Compound & Space group & Case & Method & Remark & Result \\
\hline
Au$_{2}$Cr & I4/mmm & uniaxially strained by +2.4% along [001], zero transverse strain & PBEsol & doubtful & magneto-crystalline anisotropy energy per atom (positive values indicate an easy axis) 0.113 meV/atom; volumetric magnetocrystalline anisotropy K$_{mc}$ (positive for easy axis, negative for easy plane) 1.096 MJ/m³ \\
CsScS2 & R-3m & - & MACE-MPA-0 (machine-learned potential) & - & G$_{VRH}$ 28.13 GPa; VRH Young's modulus 69.60 GPa; C11 81.46 GPa; C12 24.33 GPa; C13 21.83 GPa; C33 99.07 GPa \\
Rh$_{4}$MnNb$_{5}$ & P4/mmm & - & BEEF-vdW & - & electronic density of states near the Fermi level (within about 0.2 eV) 0.841 states/eV per atom \\
SrFe2Se6 & P-31m & - & r²SCAN & - & magnetic moment per atom 0.56 Bohr magnetons per atom \\